Calculated properties

Within PET-MAD-S 1.6+D3(BJ) (machine-learned potential), Na3LuF6 (R3, rhombohedral) is found to have a bulk modulus of 52 GPa.
Cs2CaCd2S4 (C2/m, monoclinic) was studied in MACE-MPA-0 (machine-learned potential), where its bulk modulus equals 24 GPa.
Sc2HfPt3 (Immm) was studied in PBEsol, where its bulk modulus equals 155 GPa.
Ga7AlAs7Sb (R3m, rhombohedral) was studied in PET-MAD-S 1.6+D3(BJ) (machine-learned potential), where its bulk modulus equals 64 GPa.